DFT results

Q: What does LAK + Landauer transport give for the (332)[1-10] symmetric tilt grain boundary in θ-CuAl2 (remark: the same calculation in r2SCAN missed its lab check on pure metals' clean boundaries; may include another fault beside the boundary)?
A: The specific resistance is 0.479 fΩ m², the mean electron reflection probability is 31.0 % and the Landauer conductance per area is 0.6463 ×10¹⁵ S/m².

Task: estimate the PBEsol + Landauer transport result for the Σ11 (554)/(-1-18)[1-10] asymmetric tilt grain boundary in bcc Mo (remark: the same calculation in r2SCAN missed its lab check).
Answer: specific resistance 1.04 fΩ m², mean electron reflection probability (incident from the (554) grain) 56.3 %, mean electron reflection probability (incident from the (-1-18) grain) 57.1 % and Landauer conductance per area 0.5471 ×10¹⁵ S/m²

Task: estimate the r2SCAN + Landauer transport result for a twin boundary on the (404̄5) plane of WC-type TaN (remark: this method missed its lab check on pure metals' clean boundaries; a lower structure may exist; sensitive to the cell, as the crystal has few channels).
Answer: specific resistance 67.4 fΩ m², mean electron reflection probability 66.4 % and Landauer conductance per area 0.009841 ×10¹⁵ S/m²

Task: estimate the LAK + Landauer transport result for the fcc Rh(111) / 11 atomic planes of Ta-terminated rock-salt TaN(111) / fcc Rh(111) junction (listed from the bottom up, matched at 4:3:4 surface cells, strained by up to 0.1%, each crystal's close-packed rows turned from the last one's by 30° then 30°, the two leads twinned) (remark: the same calculation in r2SCAN missed its lab check on sharp joins of pure metals; an idealized interface; a lower structure may exist).
Answer: specific resistance 1.85 fΩ m², mean electron reflection probability 80.5 % and Landauer conductance per area 0.4343 ×10¹⁵ S/m²

Task: estimate the LAK + Landauer transport result for the Ti-terminated rock-salt TiN(111) / bcc Mo(110) junction (ordered bottom → top, 9:10 lateral supercell, strained ≤0.7%, close-packed directions in parallel) (remark: the same calculation in r2SCAN missed its lab check on sharp joins of pure metals; an idealized interface).
Answer: specific resistance 1.50 fΩ m², mean electron reflection probability (incident from the lower TiN) 67.6 %, mean electron reflection probability (incident from the upper Mo) 61.2 % and Landauer conductance per area 0.4289 ×10¹⁵ S/m²

Task: estimate the PBEsol + Landauer transport result for the Σ49 (853)[-111] symmetric tilt grain boundary in fcc Cu (remark: the same calculation in r2SCAN missed its lab check).
Answer: specific resistance 0.163 fΩ m², mean electron reflection probability 15.7 % and Landauer conductance per area 0.9602 ×10¹⁵ S/m²

Task: estimate the LAK + Landauer transport result for the Σ3 (110)/(114)[1-10] asymmetric tilt grain boundary in rock-salt TiC (remark: the same calculation in r2SCAN missed its lab check on pure metals' clean boundaries; may depend on the cell's size).
Answer: specific resistance 15.5 fΩ m², mean electron reflection probability (incident from the (110) grain) 83.4 %, mean electron reflection probability (incident from the (114) grain) 83.3 % and Landauer conductance per area 0.05366 ×10¹⁵ S/m²

Task: estimate the PBEsol + Landauer transport result for the asymmetric 61.9° grain boundary (1 -5 5)/(-7 -1 1) (Σ17) in CsCl-type IrAl (remark: the same calculation in r2SCAN missed its lab check on pure metals' clean boundaries; may not be converged).
Answer: specific resistance 8.31 fΩ m², mean electron reflection probability (incident from the (1 -5 5) grain) 72.8 %, mean electron reflection probability (incident from the (-7 -1 1) grain) 74.1 % and Landauer conductance per area 0.08836 ×10¹⁵ S/m²

Task: estimate the LAK + Landauer transport result for the Σ37 (610)[001] symmetric tilt grain boundary in fcc Rh (remark: the same calculation in r2SCAN missed its lab check).
Answer: specific resistance 0.285 fΩ m², mean electron reflection probability 40.6 % and Landauer conductance per area 1.425 ×10¹⁵ S/m²

Task: estimate the LAK + Landauer transport result for a twin boundary on the (213̄2) plane of WC-type MoP (remark: the same calculation in r2SCAN missed its lab check on pure metals' clean boundaries).
Answer: specific resistance 2.44 fΩ m², mean electron reflection probability 61.3 % and Landauer conductance per area 0.2514 ×10¹⁵ S/m²

Q: What does r2SCAN + Landauer transport give for the CsCl-type NiAl(110) / about 10 Å of melt-quenched Ti3SiN4 / CsCl-type NiAl(110) junction (the lowest in energy of 3 small samples, listed from the bottom up, close-packed rows parallel) (remark: this method missed its lab check on sharp joins of pure metals; a learned potential made the glass; it has moments that may be an artifact)?
A: The specific resistance is 5.55 fΩ m², the mean electron reflection probability is 85.2 % and the Landauer conductance per area is 0.1534 ×10¹⁵ S/m².

Task: estimate the r2SCAN + Landauer transport result for the Σ7 (321)[-111] symmetric tilt grain boundary in CsCl-type RhAl (remark: this method missed its lab check on pure metals' clean boundaries).
Answer: specific resistance 3.15 fΩ m², mean electron reflection probability 57.1 % and Landauer conductance per area 0.1814 ×10¹⁵ S/m²